DFT results

With DD-r2SCANH, we obtain for a Hg substitutional on Li in α-Li2O (1 in 32) a theoretical gap between filled and empty levels of 3.147 eV, a net spin moment of the cell of 1 μB and a largest spin moment on one atom of 0.166 μB.
With DFT-r2SCAN, we obtain for tetragonal Ti8Ru3Pd (P4/mmm) a density of states within about 0.4 eV of the Fermi level of 0.863 states/eV per atom.